DFT results

compound, space group, functional, remark, result
W2Si2CN4, #194, DFT (PBE), -, ρ_calc 8.07 g/cc; E_compound − E_competing phases -56 meV per atom; E_coh 6.85 eV/atom; DOS at the Fermi level 0.03 per eV per atom
Ca6Sn2As, P-62m, r2SCAN meta-GGA, -, ρ_calc 3.35 g/cc; E_compound − E_competing phases 94 meV per atom; E_coh 3.24 eV/atom
NbMg2N3, #15, HSE06 hybrid DFT, -, computed minimum direct band gap 1.77 eV; ρ_calc 4.96 g/cc
ordered CsSe0.25S0.75, #25, HSE06 hybrid DFT, -, computed band gap 2.5 eV
HgBaGe2Se6, #1, r²SCAN+rVV10, -, E_f -0.8 eV/atom
V2NbKO8, #164, r²SCAN+rVV10, -, G-modulus 28 GPa; Young's modulus of elasticity 69 GPa
AgSe2, #58, r2SCAN meta-GGA, -, atomic volume 24 Å3/atom
InBa3Cl3F6, #176, r2SCAN meta-GGA, -, E_f -3.4 eV/atom
Al2Mg2Se5, #164, r²SCAN+rVV10, -, total magnetic moment per atom 0.0 μ_B/atom
MoSI, #12, r²SCAN+rVV10, -, E_f -0.5 eV/atom
AlHo3Ba6O12, #13, HSE06 hybrid DFT, 4f levels left out, computed band gap 4.8 eV
Rb2NaCoF6, Fm-3m, r²SCAN+rVV10, -, ρ_calc 4.38 g/cc; E_coh 4.14 eV/atom